Simulation summary

Compound; Symmetry; Case; Method; Result
CoIrNi2Si8; R-3m; -; PBE; D(E) averaged from about 0.4 eV below to about 0.4 eV above E_F 0.209 states/eV per atom
PdNiSi2(110); #25; 11.4 Å film; r²SCAN; E_surf 0.84 J/m²
NbW2Mo3(100); #12; 9.5 Å film; r²SCAN; "mean nearest-neighbour (NN) spacing 2.652 angstrom; slab thickness between the outermost nuclei 7.763 angstrom; shortest nearest-neighbor distance 2.563 angstrom"
ordered Sb2Se0.5Te2.5; #10; 2D form, 2 layers; PBE+D3(BJ); cleavage energy 0.45 J/m²